bare Ni(111), Mo atom (in Cl4Mo; bonded to 4 Cl, and to 3 Ni of the surface) of the adsorbed product of the step MoCl5 → MoCl4* + Cl*, coverage 1.20 per nm² by RPBE ΔSCF on r²SCAN+rVV10 geometries (remark: not checked against measurements; the product may have lower forms; about the mean of a spin-split line; less sure for a transition metal in a compound) -> Mo 3d5/2 core-level shift vs. Mo bonded to 6 C in gaseous molybdenum hexacarbonyl (adsorbate-free surface work function added) -1.82 eV
Rh(CH2CHCHCH2)Cp adsorbed on Rh(211) precovered with 7.9 NH per nm², 1.78 nm² cell by optB88-vdW//rev-vdW-DF2 (remark: the same calculation in rev-vdW-DF2 missed its lab check on clean surfaces; it binds differently on the clean surface) -> ΔE$_{ads}$ relative to the clean surface (positive = weaker adsorption) 2.64 eV
In-Zn-O in the amorphous phase (In:Zn at. ratio 1:5), Zn atom (bonded to 4 O at 1.93 to 2.06 Å) (the lower in coupling of 2 such), defect-free, quenched sample 4 by r2SCAN (remark: such values missed their lab check; a learned potential made the glass) -> electric quadrupole interaction constant C_Q(⁶⁷Zn) 16.8 MHz, η$_{Q}$ 0.68
reaction Ni(tmeda)Cl* + Al(CH3)2Cl2* → Ni(tmeda)(CH3)Cl* + Al(CH3)Cl2* on Al-terminated NiAl(100), tmeda: tetramethylethylenediamine by r²SCAN+rVV10//rev-vdW-DF2 (remark: the same calculation in rev-vdW-DF2 missed its lab check) -> activation energy relative to the separately adsorbed reactants 1.73 eV
α-quartz silica in P3$_{2}$21, Li interstitial neighboring a B-on-Si substitution (Li$_{i}$–B$_{Si}$), charge +1, spin 1/2, about C1 symmetry, nucleus: O with 1 Si at 1.67 Å and 1 Li at 1.90 Å, with the most spin by HSE06 -> isotropic ¹⁷O HFCC -44.4 MHz, A$_{dip}$(¹⁷O) (A∥ = A$_{iso}$ + 2A_dip) -133 MHz, e²qQ/h for ¹⁷O -15.4 MHz, quadrupolar asymmetry parameter η$_{Q}$ 0.48, spin-up minus spin-down electron count in the atom's Voronoi cell 0.897 electrons, integrated s spin density inside the atomic PAW sphere 0.012 electrons
surface reaction CO(ads) → C(ads) + O(ads) on Ni/Si-terminated NiSi(111) with 8.6 CO per nm² coadsorbed, 1.16 nm² cell by r²SCAN+rVV10//rev-vdW-DF2 (remark: the same calculation in rev-vdW-DF2 missed its lab check on clean surfaces' barriers; the surface itself rearranges; the layer rearranges into a higher form than its reference, and a lower one may exist; the barrier may be far too high, as the path may not begin at the reactant's lowest pose) -> activation barrier for the back reaction starting from separately adsorbed products 3.01 eV
low-density non-crystalline InGaZnO$_{4}$ (mass density 5.24 g/cm³), O atom (bonded to 1 In, 1 Ga and 1 Zn; 2.75 Å from the defect) at interstitial H (charge +1; as a hydroxyl; nearest metals Zn at 2.4 Å, Zn at 2.4 Å, Zn at 2.7 Å, In at 2.8 Å and Ga at 2.9 Å) by r2SCAN (remark: such values missed their lab check; a learned potential made the glass; includes a lasting rearrangement of the glass) -> NQCC C_Q for ¹⁷O 5.13 MHz, η$_{Q}$ 0.52
3C-gallium phosphide, Zn-on-Ga substitution neighboring a Si-on-Ga substitution (Zn$_{Ga}$–Si$_{Ga}$), charge 0, Cs symmetry, local vibrational mode: the 3rd highest of 3 by r2SCAN -> kinetic energy distribution (KED) fraction for the Si atom in the defect 0.54, kinetic energy fraction of the mode localized on the larger contributor of the 2 P neighbors at 2.29 Å from the defect Si 0.19, fraction of the mode's kinetic energy on a P atom 2.29 Å from the defect's Si atom (smaller fraction of 2 such atoms) 0.19, angle between ⟨110⟩ and the displacement of the defect Si atom 1 °
Ga-Zn-O in the amorphous phase (Ga:Zn at. ratio 2:1), O atom (bonded to 2 Ga and 1 Zn; 2.87 Å from the defect) at an O vacancy with one H 2.5 Å away (charge -1; as H on metal; the missing O was bonded to 2 Ga and 2 Zn; the metals nearest to the vacant site are Zn at 1.6 Å, Ga at 2.1 Å, Ga at 2.2 Å, Zn at 2.4 Å and Ga at 3.6 Å) by r2SCAN (remark: such values missed their lab check; a learned potential made the glass; metals trap two of the electrons) -> NQCC C_Q for ¹⁷O 4.14 MHz, η$_{Q}$ 0.51
In-Ga-O in the amorphous phase (In:Ga at. ratio 1:2), Ga atom (bonded to 4 O; 3.35 Å from the defect) at interstitial H (charge +1; as a hydroxyl; nearest metals Ga at 2.3 Å, Ga at 2.7 Å, In at 2.7 Å, Ga at 2.8 Å and Ga at 2.9 Å) by LAK on r²SCAN geometries (remark: such values missed their lab check; a learned potential made the glass; includes a lasting rearrangement of the glass) -> nuclear quadrupole coupling constant C_Q of ⁷¹Ga -8.8 MHz
In-Zn-O in the amorphous phase (In:Zn at. ratio 1:3), In atom (bonded to 6 O at 2.12 to 2.43 Å), defect-free, quenched sample 5 by HSE06 on r²SCAN geometries (remark: such values missed their lab check, which had only other elements; a learned potential made the glass) -> ¹¹⁵In quadrupole coupling C_Q (eQV_zz/h) 253 MHz
adsorbed 5-atom Bi cluster on hydroxylated monoclinic-phase HfO$_{2}$(-111) carrying 2.3 terminal and 2.3 bridging OH per nm², lowest heaped or upright form by r²SCAN+rVV10 -> shortest Bi-Bi internuclear distance in the cluster 2.96 Å, nearest-neighbour distance to surface H 2.93 Å, cluster charge by Bader (QTAIM) partitioning 0.20 e, sum of the Hirshfeld spin moments of the cluster atoms 0.7 Bohr magnetons, E$_{adh}$, frozen free-cluster reference (positive = bound) 1.26 eV